Calculated properties

* V4AuC3 (space group P63/mmc, hexagonal): r²SCAN unscreened Drude ħω_p 2.90 eV, lowest bare plasma energy over all polarisations 2.04 eV, lowest plasmon energy 12.36 eV, localized surface plasmon resonance quality factor −ε1/ε2 at 633 nm 0.38, opaque-surface solar absorptance α_sol 38 %, T_vis of a 10 nm film 23 %